Simulation summary

## YPt2Cu (space group I4/mmm), (100) surface, 8.2 Å film
HSE03 results
average DOS within approximately ±0.2 eV of the Fermi level: 0.292 states/eV per atom

## ordered Mg0.375Cd0.25Zn0.375O (space group Cm), neutral zinc vacancy defect (site 2 of 3), 32-atom cell
DFT-r2SCAN results
total spin magnetic moment of the cell: 2 Bohr magnetons
highest spin moment of any atom: 0.378 Bohr magnetons

## Cs2 Hg1 Sn1 Te4 (space group I-42m), (100) surface plane, 4.5 Å film
HISS results
remark: doubtful: it includes the strain energy of another functional's geometry
E_surf: 0.17 J m-2

## N4 Nb3 V1 (space group P3m1)
DFT-PBEsol results
heat of formation: -0.89 eV per atom